Compound & Symmetry & Theory & Atomic volume [Å3/atom] \\
\hline
Au$_{2}$GeSTe$_{2}$ & P3m1, trigonal & DFT-PBEsol & 21.6 \\